Calculations on the etch step (*Si)SiF3 + H2O(g) → *SiH + SiF3(OH)(g) (H2O breaking the last Si-Si back bond; once the site has reacted with 2 HF) on Si(100)-(2×1) surface with every surface dimer terminated by one H per atom (1.18 nm² surface cell) with r²SCAN+rVV10 (remark: not checked against measurements) yield an initial-state adsorption energy E_ads (negative values indicate binding) of -0.26 eV, a ΔE_rxn (separated reactants → separated products) of -1.13 eV, a reaction energy from the separated reactants to the adsorbed products, before desorption of -1.51 eV and an energy change on desorption of the gaseous product of 0.37 eV.